DFT results

According to HSE06@PBE, ZnGeH<sub>6</sub> (No. 74) has a theoretical band gap of 0.84 eV.

At the PBE+D3(BJ) level, Ga<sub>5</sub>InSe<sub>4</sub>S<sub>2</sub> (No. 8) (+2.4% isotropic strain within the (100) plane) shows a theoretical band gap of 0.73 eV.

At the HSE06 level, Ti<sub>3</sub>Si<sub>3</sub>N<sub>8</sub> (No. 174) shows a theoretical band gap of 3.03 eV.

At the HSE06@PBE level, gallium aluminum arsenide (GaAl<sub>2</sub>As<sub>3</sub>) (No. 156) shows a theoretical band gap of 1.64 eV.

At the HSE06 level, ZrGeSi<sub>2</sub>O<sub>8</sub> (No. 156) shows a theoretical band gap of 5.85 eV.

According to LDA, Li2ZrN2 (P-3m1) has a theoretical band gap of 1.64 eV.

According to LAK, intermetallic Co<sub>2</sub>AuCu<sub>3</sub>Sn<sub>6</sub> (No. 149) ([11-20] axis strained uniaxially by +3.6%) has a theoretical band gap of 0.00 eV.

According to GW (G0W0@PBE), indium aluminum nitride (InAlN<sub>2</sub>) (No. 156) ([0001] axis strained uniaxially by -1%) has a theoretical band gap of 1.85 eV. Experiment gives Al0.5In0.5N (alloy, wurtzite, P63mc) an optical gap of 2.56 eV (film, sputtered on sapphire, degenerate n-type 10^20-10^21 cm-3, Burstein-Moss shifted).